Crystal & experiment & Theory & Remark & Formation energy [eV/atom] \\
\hline
rocksalt hafnium mononitride & formation enthalpy -88.2 kcal/mol (B1, 298 K) & r2SCAN+rVV10 & doubtful: it includes the strain energy of another functional's geometry & -2.06 \\